{"formula": "monoclinic K2Lu(CO3)(PO4)", "sg": "P21/m, no. 11", "xc": "r2SCAN", "net magnetic moment μ [Bohr magnetons per atom]": 0.00}